Crystal  Case  Method  Result
CdI2-type H2ZnO2  sheet, 2L  r2SCAN+D3(BJ)  valence band maximum below the vacuum level 4.00 eV
α-GeSe  sheet, 3L  LDA  cleavage energy 0.47 J m⁻²